Simulation summary

| formula | space group | case | method | remark | result |
|---|---|---|---|---|---|
| copper | Fm-3m | (111) cleavage with Rh replacing Cu atoms at the fracture plane, Γ_Rh = 4.52 nm⁻² (1 per 4 primitive 2D cells), cell charge q = 0, cleaved between atomic planes spaced by 2.06 Å | PBEsol on rescaled r²SCAN geometries | not checked against measurements | relaxed work of separation (both faces together) 3.45 J/m² |
| ruthenium metal | P6₃/mmc | (0001) cleavage, bulk interplanar distance at the cut d = 2.13 Å | RPBE on rescaled r²SCAN geometries | not checked against measurements | relaxed work of separation (both faces together, in the 1×1 cell) 4.84 J/m²; rigid work of separation (both faces together, unrelaxed) 4.99 J/m²; peak traction (in rigid separation, estimated at r2SCAN's peak opening) 34.9 GPa |